Calculated properties

InGaZnO₄ (amorphous), O atom (bonded to 1 In, 1 Ga and 1 Zn; 3.18 Å from the defect) at an O vacancy holding one H (charge -1; as H on metal; the missing O was bonded to 2 In, 1 Ga and 1 Zn; nearest metals In at 1.6 Å, In at 2.0 Å, Zn at 2.2 Å, Ga at 3.3 Å and Ga at 3.4 Å) | HSE06 on r2SCAN geometries (remark: such values missed their lab check; a learned potential made the glass; metals trap two of the electrons, and in HSE06 such forms are almost never as stable as charge +1) | quadrupole coupling C_Q of ¹⁷O: 5.95 MHz